First-principles data

hexagonal SnC (tin carbide) (space group No. 186) | DFT (r2SCAN) | hole effective mass mh* harmonically averaged over directions 0.222 m_0